Computed values

r²SCAN predicts that In-doped ZnO (P63mc, 2.78% of Zn sites substituted, 1.2×10²¹ cm⁻³) (periodically doped with neutral impurities, r2SCAN cell parameters from before doping, excluding SOC) (remark: not checked against measurements) has a Fermi level position above the conduction band edge of the undoped host in the rigid-band approximation (RBA) at the same electron count of 1.216 eV and a DOS at the Fermi level in the rigid-band approximation (undoped host, same electron density) of 2e+21 per eV per cm³.
HSE gives Mo substitutional at the S site of freestanding single-layer 2H-WS₂ (remark: such values missed their lab check) a (0/+1) charge transition level above the VBM of 0.41 eV, a (0/+1) charge transition level below the CBM of 1.96 eV, a charge-state transition energy E(+1/0) on the absolute vacuum scale of -5.71 eV, a (-1/0) charge transition level above the VBM of 1.73 eV, a (-1/0) charge transition level below the CBM of 0.64 eV and a charge-state transition energy E(0/-1) on the absolute vacuum scale of -4.39 eV.
r2SCAN+rVV10 with HSE06 band edges gives Ti at the Ge position (TiGe) in α-GeTe (remark: this method missed its lab check on levels) a zero-phonon line (ZPL) for electron capture at q = +1 of 0.38 eV, a lattice reorganization energy λ (e⁻ capture, initial q = +1) of 0.09 eV and a 300 K emission peak width (FWHM) for capture of a CBM electron by the +1 charge state of 0.16 eV.
LAK on r2SCAN geometries predicts that an In atom (neighbours O at 2.08, 2.15, 2.17, 2.19, 2.21 and 2.28 Å; nearest metal Ga at 3.00 Å; 4.9 Å from the defect) at an O vacancy (charge +1; the missing O was bonded to 1 In, 1 Ga and 1 Zn; nearest metals Ga at 1.9 Å, In at 2.1 Å, Zn at 2.1 Å, Zn at 3.4 Å and Ga at 3.5 Å) in amorphous 1:2:1 indium-gallium-zinc oxide (remark: a learned potential made the glass; this form is never the stable one in HSE06) has a s-like net spin within the atom's PAW radius of 0.003 electrons, a p spin population ρp inside the atom's PAW sphere of 0.003 electrons and a d contribution to the atomic spin moment inside the PAW sphere of 0.002 electrons.
harmonic transition-state theory on r2SCAN+rVV10//rev-vdW-DF2 gives the decomposition of adsorbed CH₃C(CH₃)CH₃ to adsorbed CH₃C(CH₂)CH₃ and adsorbed H on the nitrogen-terminated (10-11) face of ε-TaN (remark: the same calculation in rev-vdW-DF2 missed its lab check on barriers) a log10 of the forward rate constant in s⁻¹ at 200 °C of 11.9, a log10 of the forward rate constant in s⁻¹ at 300 °C of 12.1, a log10 of the forward rate constant in s⁻¹ at 400 °C of 12.2 and a log10 kb (s⁻¹ per site, unit coverages) at 300 °C of 0.6.
RPBE gives Si substituting for Al at the coincidence interface of Al-terminated θ-CuAl2(001) with O-terminated α-quartz SiO2(0001) (interfacial solute density of one atom per 1.08 nm², 3:5 surface cells in coincidence at 15°, SiO₂ side strained by 3.5% and -0.4%) (remark: not checked against measurements; an idealized interface, with no sites tried inside the SiO2; the partner has distorted) a ΔE_seg for the lowest-energy segregation site, bulk CuAl₂ substitutional reference (negative = attractive) of -0.43 eV.
r2SCAN+rVV10 gives TMIn adsorbed on the clean Ti(0001) surface (coverage 0.84 per nm², reacted: split into InCH3 (on Ti) and 2 × CH3 (on Ti), 2 In-C bonds opened) (remark: this method missed its lab check; the slab's magnetism is unchecked; the slab's magnetism is probably much exaggerated; other products may be lower) a reactive adsorption energy relative to the gas-phase molecule (negative = exothermic) of -5.05 eV.
r²SCAN predicts that an O atom (bonded to 2 In, 1 Ga and 1 Zn at 1.90 to 2.17 Å) in amorphous 4:2:3 indium-gallium-zinc oxide (quenched, defect-free, sample ID 1) (remark: such values missed their lab check; a learned potential made the glass) has a ¹⁷O quadrupolar coupling constant C_Q of 1.70 MHz and a η (EFG) of 0.37.
a collision-limit estimate on ωB97M-V//PBE0-D3(BJ) gives the gas-phase reaction [AlH2F]2 → 2 AlH2F (remark: not checked against measurements) a log10(k∞,max/s⁻¹) at 200 °C of -1.2, a log10(k∞,max/s⁻¹) at 300 °C of 2.2 and a log10(k∞,max/s⁻¹) at 400 °C of 4.5.
HSE06 on r2SCAN geometries gives an In atom (bonded to 5 O; to 6 O without the defect; 2.19 Å from the defect) at an O vacancy (charge +2; the missing O was bonded to 2 In and 1 Zn; nearest metals Zn at 2.1 Å, In at 2.2 Å, In at 2.3 Å, In at 3.3 Å and Zn at 3.5 Å) in amorphous 2:1:3 indium-gallium-zinc oxide (remark: such values missed their lab check, which had only other elements; a learned potential made the glass; the sign means little, as η is near 1) a C_Q(¹¹⁵In) of -209 MHz.
r²SCAN predicts that Ir in an interstitial position (Irᵢ) in baddeleyite-type HfO₂ (net magnetization 1 μB (q = 0), 0 μB (q = -1), metastable geometry for q = 0) (remark: one charge is never the lowest (negative U); such values missed their lab check) has a Franck–Condon relaxation energy in charge state 0 after a vertical transition from charge state -1 of 0.99 eV, a SHR in charge state 0, from the geometry of charge state -1 of 28, an effective phonon energy ħΩ in charge state 0, along the 0/-1 configuration coordinate of 29 meV, a Franck–Condon relaxation energy in charge state -1 after a vertical transition from charge state 0 of 1.05 eV, a SHR in charge state -1, from the geometry of charge state 0 of 29 and an effective phonon energy ħΩ in charge state -1, along the 0/-1 configuration coordinate of 30 meV.
PBEsol on HSE06 geometries gives a vacancy of Si in ZrSiO4 (I41/amd) (charge -3, spin 1/2, about Cs symmetry, nucleus: Zr with 8 O at 2.06 to 2.27 Å, 2.06 Å from the atom with the most spin) (remark: this charge is never the stable one; the isotropic part lacks core polarization) a ⁹¹Zr dipolar hyperfine term T (A∥ = a_iso + 2T) of -2.75 MHz.
PBEsol (partly with r2SCAN force constants) + T-matrix and Boltzmann transport predicts that B at the Zn position in IGZO (R3m) (ordered structure, charge state +1, phonon-carrier scattering neglected, defect concentration 1×10²⁰ cm⁻³, directionally averaged) (remark: the same calculation in r2SCAN missed its lab check on dopants that give free carriers; the defect's scattering is probably a little low; the real, disordered material conducts heat much less well) has a thermal conductivity (lattice part, 200 K) of 29.7 W/(m·K), a thermal conductivity (lattice part, 400 K) of 13.7 W/(m·K) and a thermal conductivity (lattice part, 600 K) of 8.92 W/(m·K).
ωB97M-V/C-PCM//B3LYP-D4 predicts that the aqueous cleavage of the Hf-O bond of Hf(OH)3-OTi(OH)3 (a cluster model of doped or mixed HfO2) by acid hydrolysis with H3O⁺ (3 further explicit waters, etchant at 1 mol/L, hydrolysis) (remark: this method missed its lab check; the change with temperature is unreliable; the metal has fewer neighbors than in many solids, so may react far more easily than its film; the metal may hold too few waters; ωB97M-V's barriers on metals are below measured ones; forms with a further bridge, which can be much lower, were left out) has a log10 of the per-bond transition state theory rate in s⁻¹ at 80 °C in 1 M etchant of -2.4 and a log10 of the per-bond transition state theory rate in s⁻¹ at 160 °C in 1 M etchant of 0.2.
ωB97M-V//ωB97X-D3(BJ) gives the reactant complex of the gas-phase reaction Mo(CO)5 + Si(OH)(CH3)(OSiH3)2 → MoH(OSi(CH3)(OSiH3)2)(CO)5 (singlet; second reactant: a molecular model of a silanol beside a methyl; surface modeled: a low-k organosilicate) (remark: not checked against measurements) a ΔH(298 K) relative to separated reactants of -89.5 kJ mol⁻¹.
a collision-limit estimate on CCSD(T)//PBE0-D3(BJ) with Lindemann falloff predicts that the gas-phase reaction PhMe → cyclo[C(CH2)CHCHCHCHCH] + H (remark: not checked against measurements) has an upper bound on the rate constant as log10(k/s⁻¹), 300 °C, 100 Pa N₂ of -18.1.
harmonic transition-state theory on r2SCAN+rVV10//rev-vdW-DF2 predicts that CH₃N(ads) → CH₃(ads) + N(ads) on the Mo(110) surface (remark: the same calculation in rev-vdW-DF2 missed its lab check on barriers) has a log10 of the forward rate constant in s⁻¹ at 200 °C of -3.4, a log10 of the forward rate constant in s⁻¹ at 300 °C of -0.5, a log10 of the forward rate constant in s⁻¹ at 400 °C of 1.6 and a log10 kb (s⁻¹ per site, unit coverages) at 300 °C of -6.6.
PBE0-D3(BJ)//ωB97X-D3(BJ) predicts that the gas-phase dissociative electron attachment e⁻ + HfCl4(SMe2) → HfCl4⁻ + Me2S (remark: not checked against measurements) has a thermochemical onset at 0 K of -0.32 eV.
ωB97M-V/SMD//B3LYP-D4 with no outer waters gives [Sr(HPO₄)(H₂O)₇] in aqueous solution (square antiprismatic, singlet, ligand bound by 1 phosphoryl O, protonated at phosphoryl O; ligand, in any protonation state: phosphate) a Wiberg bond order from Sr to the ligand's phosphoryl O of 0.05, a lowest Sr–O(H2O) WBI of 0.04 and a WBI_max(Sr–OH₂) of 0.05.
HSE gives F in an interstitial position (Fᵢ) in quartz (SiO₂) (P3₂21) (global-minimum configuration found for each charge state) (remark: the supercell may bias an open shell's anisotropy; not checked against measurements) a formation energy sensitivity to equibiaxial tensile strain in the (001) plane for the defect with charge 0, ∂E_form/∂ε of -112 meV/%, a strain derivative of the defect formation energy for uniaxial stress along [100] (tensile strain positive), charge state 0, minimum over defect orientations of -87 meV/% and a strain derivative of the defect formation energy for uniaxial stress along [100] (tensile strain positive), charge state 0, maximum over defect orientations of -29 meV/%.
rev-vdW-DF2 gives Si₂Cl₆ on O-terminated TiN(111), with 1 ML O in the next-layer N sites and 1/3 of the O atoms capped by H (molecular adsorbate, areal density 1.08 nm⁻²) (remark: not checked against measurements; an idealized termination) an adsorption energy, negative when adsorption is favourable of -0.61 eV.
DFT-LDA gives wurtzite-type AlN with calcium substituted on 16.7% and titanium on 16.7% of the cation sites ((0001) layer biaxially strained by 0%, one quasi-random Al₃₂Ca₈Ti₈N₄₈ structure, one polar domain) (remark: the same calculation in r2SCAN+rVV10 missed its lab check) a d33,f along the film normal of 7.59 pm/V.
r²SCAN predicts that an O atom (bonded to 2 Ga and 1 Zn; 2.72 Å from the defect) at an O vacancy holding two H (charge +2; as one H on metal and a hydroxyl; the missing O was bonded to 1 Ga and 3 Zn; nearest metals Ga at 1.9 Å, Zn at 1.9 Å, Zn at 2.1 Å, Zn at 2.8 Å and Zn at 3.3 Å) in non-crystalline Ga-Zn oxide of metal composition Ga:Zn = 1:2 (remark: such values missed their lab check; a learned potential made the glass) has a ¹⁷O quadrupolar coupling constant C_Q of 4.93 MHz and a η (EFG) of 0.89.
r²SCAN gives substitutional Nb on the W site at the maximum of the generalized stacking fault energy (GSFE) curve for 1/2[11-1] slip on the (112) plane in W (Im-3m) (remark: not checked against measurements) a ΔE_seg (site adjacent to the fault plane, nearest position, negative = segregation favored) of -0.037 eV.
r²SCAN gives Cu solute at the (10-13)[1-210] symmetrical tilt grain boundary in hcp Ru (substitutional at the most compressed Ru site, one solute per 0.67 nm²) (remark: this method missed its lab check) an E_seg relative to a substitutional site in bulk Ru (negative if bound) of -0.56 eV.
RPBE-D3//r2SCAN+rVV10 predicts that GaMe3 adsorbed on fluorinated bixbyite In2O3(111), with 3.4 bridging F per nm² (coverage 0.56 per nm², reacted: split into GaC2H6 (on O) and CH3 (on O), 1 Ga-C bond opened) (remark: not checked against measurements; electrons probably enter the slab's conduction band, so it's sensitive to the cell and method; other products may be lower) has a reactive adsorption energy relative to the gas-phase molecule (negative = exothermic) of -1.24 eV.
DFT-LDA gives polar orthorhombic (Pca21) ZrO2 ((111) film at +3% biaxial strain, single domain, axis 1 the long one and 3 along the polarization as counted from fluorite) (remark: not checked against measurements) a second-order elastic constant C44 of 75 GPa, a second-order elastic constant C55 of 57 GPa and a second-order elastic constant C66 of 97 GPa.
RPBE + defect scattering theory predicts that Ge at the Nb position (GeNb) in NbSi₂ (P6₂22) (remark: not checked against measurements) has an orientationally averaged specific residual resistivity (dilute limit) of 65.5 μΩ cm per at.%.
r²SCAN predicts that B3-type Ga₀.₇₅Sc₀.₂₅N with Lu at 16.7% cation-site occupancy (relaxed lattice parameters and positions (zero stress), one Ga₂₈Sc₁₂Lu₈N₄₈ SQS, no configurational averaging) (remark: not checked against measurements) has an energy relative to the wurtzite phase of 74.5 meV per formula unit.
r2SCAN+rVV10 predicts that wurtzite GaN with In on 25% of the cation sites (stress-free, one quasi-random Ga36In12N48 cell, single domain) (remark: this method missed its lab check) has a 33 component of the piezoelectric strain tensor d of 3.9 pm/V, a 31 component of the piezoelectric strain tensor d of -2.0 pm/V, a 15 component of the piezoelectric strain tensor d of -4.3 pm/V and a thin-film piezoelectric coefficient d33,f along c, substrate-clamped of 2.77 pm/V.
PBE0-D3(BJ)//ωB97X-D3(BJ) gives the gas-phase dissociative electron attachment e⁻ + In(CH2tBu)Cl2 → InCl2 + CH2tBu⁻ (remark: not checked against measurements) a thermochemical onset at 0 K of 2.58 eV.
LAK on r2SCAN geometries predicts that a Ga atom (neighbours O at 1.85, 1.88 and 1.89 Å; H at 1.58 Å; nearest metal Zn at 2.91 Å; 1.58 Å from the defect) at interstitial H (charge -1; as H on metal; nearest metals Ga at 1.6 Å, Ga at 2.5 Å, Zn at 2.8 Å, Zn at 2.9 Å and Zn at 3.4 Å) in amorphous 1:3:2 indium-gallium-zinc oxide (remark: such values missed their lab check; a learned potential made the glass; usually not the lowest form at this charge; includes a lasting rearrangement of the glass) has a ⁷¹Ga QCC (C_Q) of -16.4 MHz and a η (EFG) of 0.89.